DFT results

[r2SCAN meta-GGA] monoclinic HfO2 [P21/c], Al on Hf's site next to Lu on Hf's site (remark: the host may rearrange around Al_Hf–Lu_Hf(0)): metastable (0/−1) charge transition level above the VBM = 0.28 eV
[r2SCAN meta-GGA] monoclinic ZrO2 [P21/c], F on O's site next to Ga on Zr's site: metastable (0/−1) charge transition level above the VBM = 4.28 eV, metastable (−1/−2) charge transition level above the VBM = 4.22 eV